DFT results

Crystal, Case, Method, Remark, Result
amorphous indium-gallium oxide (1:2 In:Ga), "In atom (bonded to 5 O at 2.09 to 2.22 Å), sample 8, generated by quenching, no defect introduced", HSE06 on r2SCAN geometries, "such values missed their lab check, which had only other elements; a learned potential made the glass", C_Q (e²qQ/h) of ¹¹⁵In -203 MHz
"SiH2Cl2* → SiHCl2* + H*, Ni/Si-terminated NiSi(111), 1.9 Me-amd nm⁻² precoverage", "1.54 nm² cell, Me-amd: N,N'-dimethylacetamidinate", rev-vdW-DF2, "this method missed its lab check on clean surfaces' barriers; the barrier may be too high, as the path starts above the reactants' lowest state; the layer rearranges into a higher form than its reference, and a lower one may exist; the search may have missed a lower arrangement of the layer; the saddle is mainly another motion than the bond's breaking", E_TS relative to the gas-phase reactant -0.12 eV